Simulation summary

monoclinic Na3SbS4 (C2), element: Na, temperature: 600, vacancies: 2
functional: PET-MAD, by classical dynamics
base-10 logarithm of the sodium tracer diffusivity D* (or its upper bound) at 600 K and 2% vacancies on the Na sublattice, by MD using a universal MLIP: -5.37 cm²/s
log₁₀ σ_Na (ionic, 600 K, 2% of Na sites vacant, universal-potential MD, value or upper limit): -0.34 S/cm
Na diffusion activation energy Ea (2% of Na sites vacant, MD with a universal MLIP): 0.24 eV